Simulation summary

With HSE06 hybrid DFT, we obtain for the point defect O_i in monoclinic ZrO2 (space group P2_1/c, #14) (charge +1, spin 1/2, about C1 symmetry, nucleus: Zr with 8 O at 2.07 to 2.59 Å, 2.59 Å from the atom with the most spin) (remark: this charge is never the stable one; the isotropic part lacks core polarization) an axial hyperfine parameter b of ⁹¹Zr (defined by A∥ = a + 2b) of 0.08 MHz.